DFT results

We ran SCAN on Cs2MgCdAsP (space group I2_12_12_1) (remark: doubtful: it includes the strain energy of another functional's geometry) and found that its alloy formation enthalpy from the P-4m2 parent compounds Cs2MgCdP2 and Cs2MgCdAs2 is 1.900 meV per atom.